{"formula": "Cu2Pt2La", "sg": "P4/mmm, #123", "xc": "MACE-MPA-0 (machine-learned potential)", "incompressibility [GPa]": 104}
{"formula": "ScFrTe2", "sg": "P6_3/mmc, #194", "xc": "HSE06", "incompressibility [GPa]": 31}
{"formula": "InCu3C", "sg": "Pm-3m, #221", "xc": "PBEsol", "incompressibility [GPa]": 144}
{"formula": "NiIr2", "sg": "Immm, #71", "xc": "r²SCAN", "incompressibility [GPa]": 329}
{"formula": "LiCa2NS", "sg": "P4/mmm", "xc": "PBEsol", "incompressibility [GPa]": 68}
{"formula": "RuIrLa4Ca4", "sg": "I4/mmm, #139", "xc": "PET-OMAD-S (machine-learned potential)", "incompressibility [GPa]": 39}
{"formula": "PdRuYLa", "sg": "F-43m, #216", "xc": "PET-OMat-S (machine-learned potential)", "incompressibility [GPa]": 86}
{"formula": "Cu4ZrMg3", "sg": "Im-3m, #229", "xc": "PET-OMat-S (machine-learned potential)", "incompressibility [GPa]": 77}
{"formula": "CdLiPTe4", "sg": "I-4, #82", "xc": "PET-OMat-S (machine-learned potential)", "incompressibility [GPa]": 15}
{"formula": "TaNbRh2Pt2Zn2", "sg": "C222", "xc": "SevenNet-l3i5 (machine-learned potential)", "incompressibility [GPa]": 202}
{"formula": "LiCuZn2", "sg": "Immm", "xc": "PET-OMat-S (machine-learned potential)", "incompressibility [GPa]": 77}
{"formula": "Al4Zn3La2In", "sg": "P-4m2, #115", "xc": "PET-MAD-S 1.6 (machine-learned potential)", "incompressibility [GPa]": 75}
{"formula": "LiZn2AlS4", "sg": "I-42m", "xc": "PET-MAD-S 1.6+D3(BJ) (machine-learned potential)", "incompressibility [GPa]": 63}
{"formula": "ScTi", "sg": "P-3m1", "case": "2 + 2 superlattice", "xc": "PBEsol", "incompressibility [GPa]": 78}
{"formula": "In2Au3Zr2", "sg": "R-3m, #166", "xc": "PBEsol", "incompressibility [GPa]": 113}
{"formula": "NbMo2C2", "sg": "R-3m", "xc": "PET-OMAD-S (machine-learned potential)", "incompressibility [GPa]": 262}